Al1 Pd2 Y1 (P6₃/mmc); r2SCAN; density ρ 7.26 g/cm³; energy above the convex hull of competing phases -11 meV/atom; density of states at the Fermi energy 0.53 per eV per atom
Li4 Ni5 O10 (P1̄); r2SCAN; density ρ 4.83 g/cm³; energy above the convex hull of competing phases 14 meV/atom; E_coh 4.52 eV per atom